ordered AuCl0.5Br0.5 [Amm2]; LDA; D(E) averaged from about 0.2 eV below to about 0.2 eV above EF: 0.211 states/eV per atom; mean Fermi speed: 3.682 10⁵ m/s